Calculated properties

Q: What does LAK on r²SCAN geometries give for an In atom (with a share of the trapped electrons; neighbours O at 2.18, 2.18, 2.27 and 2.27 Å; H at 2.28 Å; nearest metal Zn at 2.86 Å; 1.87 Å from the defect) at an O vacancy holding one H (charge -1; as H on metal; the missing O was bonded to 1 In, 1 Ga and 1 Zn; nearest metals In at 1.9 Å, Ga at 2.1 Å, Zn at 2.1 Å, Ga at 2.8 Å and Ga at 3.2 Å) in amorphous InGaZnO4 (remark: such values missed their lab check, which had only other elements; a learned potential made the glass; it may ionize in a larger cell; metals trap two of the electrons, and in HSE06 such forms are almost never as stable as charge +1)?
A: The quadrupole coupling C_Q of ¹¹⁵In is 230 MHz and the field-gradient asymmetry η is 0.35.